DFT results

Rb2LiTiCl6 (P-3m1), (10-10) surface, 6.0 Å film
functional: hybrid DFT (HSE06)
mean nearest-neighbor separation: 2.608 angstrom
slab thickness between the outermost nuclei: 3.853 angstrom

La₂Zn₂Zr₃, (11-20)-oriented film, about 8 Å thick (on the ordered crystal's own axes), with Y for the outermost La
functional: DFT (PBEsol)
mean nearest-neighbor separation: 2.889 angstrom
thickness between the outermost atoms: 5.222 angstrom
shortest interatomic distance between a substituted site and the remainder of the film: 3.089 angstrom

InPtY₂, (110)-oriented film, about 10 Å thick (on the ordered crystal's own axes), with Al for the outermost In
functional: DFT (PBEsol)
mean nearest-neighbor separation: 2.912 angstrom
thickness between the outermost atoms: 7.502 angstrom
shortest interatomic distance between a substituted site and the remainder of the film: 3.129 angstrom

La2AgAs (Cmcm), (110) surface, 8.0 Å film
functional: DFT (r2SCAN)
mean nearest-neighbor separation: 2.915 angstrom
slab thickness between the outermost nuclei: 6.505 angstrom
minimum nearest-neighbour distance: 2.777 angstrom

Cs₂Se₄SrZn₂ (C2/m), (010)-oriented surface, 8.5 Å film
functional: hybrid DFT (HSE06)
mean nearest-neighbor separation: 2.707 angstrom
slab thickness between the outermost nuclei: 6.821 angstrom
minimum nearest-neighbour distance: 2.277 angstrom

BaAuSn, (11-20) film, about 12 Å thick, with Si for the outermost Sn
functional: DFT (PBEsol)
mean nearest-neighbor separation: 2.830 angstrom
thickness between the outermost atoms: 9.647 angstrom
shortest interatomic distance between a substituted site and the remainder of the film: 2.430 angstrom

SbSnTe₃ (P2₁/m), two-dimensional structure, 1 layer
functional: r2SCAN+rVV10
mean nearest-neighbor separation: 2.992 angstrom
thickness between the outermost atoms: 7.462 angstrom
length of lattice vector a: 4.197 angstrom
cell length b: 7.298 angstrom

ordered CdS₀.₄Se₀.₂Te₀.₄ (Cm), (010)-oriented surface, 6.5 Å film
functional: hybrid DFT (HSE06)
mean nearest-neighbor separation: 2.569 angstrom
slab thickness between the outermost nuclei: 5.037 angstrom
minimum nearest-neighbour distance: 2.469 angstrom

MgNiSi (P4/nmm), (100) surface, 3.8 Å film
functional: DFT (r2SCAN)
mean nearest-neighbor separation: 2.323 angstrom
slab thickness between the outermost nuclei: 2.226 angstrom
minimum nearest-neighbour distance: 2.231 angstrom

OSiY (R-3m), (11-20)-oriented surface, 7.5 Å film
functional: DFT (r2SCAN)
mean nearest-neighbor separation: 2.216 angstrom
slab thickness between the outermost nuclei: 5.782 angstrom
minimum nearest-neighbour distance: 2.151 angstrom

Co₄FePt, (10-10)-oriented film, about 10 Å thick, with Pd for the outermost Co
functional: DFT (PBEsol)
mean nearest-neighbor separation: 2.404 angstrom
thickness between the outermost atoms: 9.532 angstrom
shortest interatomic distance between a substituted site and the remainder of the film: 2.445 angstrom

VW (Imma), (001)-oriented surface, 8.7 Å film
functional: DFT (r2SCAN)
mean nearest-neighbor separation: 2.618 angstrom
slab thickness between the outermost nuclei: 6.454 angstrom
minimum nearest-neighbour distance: 2.606 angstrom

MnPt4Ni5 (P4/m), (101) surface, 9.2 Å film
functional: DFT (r2SCAN)
mean nearest-neighbor separation: 2.527 angstrom
slab thickness between the outermost nuclei: 8.426 angstrom
minimum nearest-neighbour distance: 2.440 angstrom

As₂HfNi, (001)-oriented film, about 13 Å thick (on the ordered crystal's own axes), with P for the outermost As
functional: DFT (PBEsol)
mean nearest-neighbor separation: 2.403 angstrom
thickness between the outermost atoms: 11.38 angstrom
shortest interatomic distance between a substituted site and the remainder of the film: 2.282 angstrom

B₂V₂Zr (I4/mmm), (100)-oriented surface, 10.2 Å film
functional: DFT (PBEsol)
mean nearest-neighbor separation: 2.098 angstrom
slab thickness between the outermost nuclei: 8.469 angstrom
minimum nearest-neighbour distance: 1.695 angstrom

Sr4Au2N (I4/mmm), (001) surface, 15.7 Å film
functional: DFT (r2SCAN)
mean nearest-neighbor separation: 2.750 angstrom
slab thickness between the outermost nuclei: 13.03 angstrom
minimum nearest-neighbour distance: 2.449 angstrom